First-principles data

PET-OMAD-S (machine-learned potential) predicts that Pt3Zn3Ge2 (space group R3m) has a heat of formation of -0.24 eV per atom.
DFT-LDA predicts that MnAuSb (space group P4/nmm) (on the lattice of LiAuSb) (remark: doubtful) has a density of states at the Fermi energy of 0.829 states/eV per atom.
PET-OMat-S+D3(BJ) (machine-learned potential) predicts that In2SeS (space group P-6m2) has a bulk modulus B of 31 GPa.
r²SCAN predicts that Bi2Mg2Ca (space group P-3m1) (under uniaxial strain of -1% in the [1-100] direction) (remark: without LO-TO splitting) has a highest Γ-point phonon frequency of 241 1/cm.